Calculated properties

SiH4 adsorbed on Mo(110) precovered with 5.3 Cl per nm², 1.12 nm² cell by r2SCAN+rVV10//rev-vdW-DF2 (remark: the same calculation in rev-vdW-DF2 missed its lab check on clean surfaces; the layer rearranges into a higher form than its reference, and a lower one may exist; it may split as it lands; an adsorbed state may be short-lived) => change in adsorption energy relative to the clean surface (positive = weaker binding) 0.79 eV